First-principles data

bare W(110), reaction [C8H20NSi]* + HfCp(NMe2)3 → NMe2* + [C8H20NSi]Hf(C5H5)(NMe2)2* (HfCp(NMe2)3 = (cyclopentadienyl)tris(dimethylamido)hafnium) at a full inhibitor layer of butyl(dimethylamino)dimethylsilane (bound by SiMe2(nBu)(NMe2) → SiC8H20N* + ½ H2; 2.0 per nm²), 1.48 nm² cell / optB88-vdW//r2SCAN+rVV10 (remark: not checked against measurements; a structure isn't fully relaxed; from a constrained structure, not a true saddle) / saddle-point energy relative to the isolated reactants: 3.70 eV / reaction barrier from the adsorbed state: 4.92 eV